We ran r2SCAN, against HSE06's band edges on interstitial hydrogen in Cu<sub>2</sub>Se<sub>4</sub>SnZn (space group I-42m, no. 121) and found that its formation energy of interstitial H⁺ with the Fermi level at the valence band maximum is 1.19 eV.
We ran r²SCAN on the (110) surface of Ni2PtAl2Ge (space group P4/mmm) (remark: on (110), nearest to Ni and Pt) and found that its r2SCAN final-state (FS) energy of H<sub>2</sub> split into neighbouring adsorbates is 0.07 eV.